| Crystal | Case | Method | Remark | Activation energy (Ea) relative to the adsorbed reactant state [eV] |
|---|---|---|---|---|
| H2* → 2 H* on O-precovered Ru(0001) (11.8 O/nm²) | supercell area of 1.02 nm² | rev-vdW-DF2 | this method missed its lab check on clean surfaces' barriers; a stray imaginary mode, so a lower structure may lie near | 0.26 |